First-principles data

| Compound | Symmetry | System | Theory | Remark | Result | measured |
|---|---|---|---|---|---|---|
| B2 ScCo | - | - | HISS | - | magnetization M 0.18 Bohr magnetons per atom | - |
| Zr₃TaC₄ | Cmmm | - | HSE06 | - | DOS within ~0.2 eV of EF 0.156 states/eV per atom | - |
| LaRu₂Sb₂ | I4/mmm | - | HSE06 | - | DOS within ~0.2 eV of EF 0.318 states/eV per atom; shear modulus (VRH average) 66.98 GPa; E_VRH 170.6 GPa; C11 213.4 GPa; C12 97.16 GPa; C13 80.65 GPa | - |
| trisodium phosphate | I4̄2m | - | HSE06+BSE | - | electron–hole binding energy of the lowest direct excitonic state 1.300 eV; BSE refractive index at 589 nm 1.567 | Na3PO4 (P-421c): refractive index = 1.508 (at 589 nm, greatest principal value) |
| TaZnSi2 | P4/mmm | on the lattice of TaZnAl2 | WC | - | DOS within ~0.2 eV of EF 0.645 states/eV per atom | - |
| Pt4AgTi4Cu | Pmm2 | - | MACE-MPA-0 (machine-learned potential) | - | formation enthalpy -0.63 eV per atom | - |
| ScCu5 | F-43m | - | HISS | - | theoretical E_gap 0.00 eV | - |
| Nb5RuCN5 | P3m1 | - | r2SCAN | - | formation enthalpy -0.77 eV per atom | - |
| PdNiGe | P4/nmm | +1.5% (110) biaxial strain, out-of-plane dimension fixed | PET-OMAD-S (machine-learned potential) | - | minimum optical phonon frequency ω_min at the Γ point (imaginary modes negative) 80.31 1/cm | - |
| Mg3N2 | P63/mmc | - | PBEsol | without LO-TO splitting | ω_max(Γ) 668 1/cm | - |
| Al2AsSb | I-42d | +1.2% biaxial strain in the (001) plane | r2SCAN | without LO-TO splitting | ω_max(Γ) 360 1/cm | - |
| CdInAlTe4 | I-4 | - | LDA+U | - | theoretical E_gap 0.99 eV | - |